{"compound": "aminated m-HfO2(001) (3.8 μ-NH2 and 3.8 μ-OH per nm²)", "system": "reaction N-H* + HfCl4 → N-HfCl3* + HCl at a full inhibitor layer of aniline (bound by aniline + NH2* → C6H6N* + NH3; 3.8 per nm²), less one molecule per cell,, 1.06 nm² cell, gas at 10 Pa", "method": "transition-state theory on rev-vdW-DF2//r2SCAN+rVV10", "remark": "not checked against measurements; the slab has a lower form; with estimated vibrations", "log10 of the rate constant of the reaction from the adsorbed state in s⁻¹ (250 °C)": 0.1}